Computed values

BaSrTi2O6 (barium strontium titanium oxide) [I4mm, No. 107] (+1.5% strain applied along the [100] axis) was studied in rigid-ion Morse (force field) (remark: doubtful), where its elastic strain energy equals 2.075 meV per atom and its stress along the uniaxial loading direction (positive for tension) equals 3.493 GPa.

A free-standing 2D crystal of WMoS4 (tungsten molybdenum sulfide) (+1% in-plane biaxial strain) was studied in DFT (LDA), where its elastic strain energy equals 3.251 meV per atom and its avg. in-plane σ_2D (tension > 0) equals 1.796 N/m.

FePtNi2 intermetallic [Pmm2, No. 25] (+0.75% strain applied along the [100] axis) was studied in EAM (force field), where its elastic strain energy equals 0.153 meV per atom and its stress along the uniaxial loading direction (positive for tension) equals 0.613 GPa.

Ge3Si5 [Amm2, No. 38] (under biaxial strain of +1% in the (100) plane) was studied in DFT-PBEsol, where its elastic strain energy equals 2.440 meV per atom and its average in-plane normal stress (+ tensile, − compressive) equals 1.847 GPa.

Within DFT-PBE, Mg2CdZnO4 (magnesium cadmium zinc oxide) [P4/mmm, No. 123] (under biaxial strain of +2% in the (110) plane) is found to have an elastic strain energy of 8.181 meV per atom and an average in-plane normal stress (+ tensile, − compressive) of 5.607 GPa.

Within PET-OMat-S (machine-learned potential), PbSi5Ge4C2 [Cm, No. 8] (under biaxial strain of +1% in the (001) plane) is found to have an elastic strain energy of 1.995 meV per atom and an average in-plane normal stress (+ tensile, − compressive) of 1.666 GPa.

Within DFT-PBEsol, Ge2SiN4 [I-42d, No. 122] (under biaxial strain of +2% in the (001) plane) is found to have an elastic strain energy of 7.638 meV per atom and an average in-plane normal stress (+ tensile, − compressive) of 5.822 GPa.

Within SevenNet-0 (machine-learned potential), wurtzite InSb [P6_3mc, No. 186] (+1.6% [1-100] uniaxial strain, lateral dimensions fixed) is found to have an elastic strain energy of 1.578 meV per atom and a stress along the uniaxial loading direction (positive for tension) of 0.851 GPa.